Simulation summary

| Formula | Functional | Shortest adsorbate-to-substrate N–Ru bond distance [Å] |
|---|---|---|
| single-atom N adsorbate on the Ru(10-15) facet | rev-vdW-DF2 | 1.90 |